Calculated properties

Compound; Case; Theory; Remark; Result
HCOO adsorbed on Ir(211) precovered with 1.6 acac per nm²; 1.82 nm² cell, acac: acetylacetonate; optB88-vdW//rev-vdW-DF2; "the same calculation in rev-vdW-DF2 missed its lab check on clean surfaces; the layer rearranges into a lower form than its reference; the search may have missed a lower arrangement of the layer"; formation energy taking H₂O(g), CH₄(g) and H₂(g) as reference states 0.33 eV
Pt(111) with adsorbed CF; -; RPBE//rev-vdW-DF2; the same calculation in rev-vdW-DF2 missed its lab check; formation energy taking CH₄(g), HF(g) and H₂(g) as reference states 1.68 eV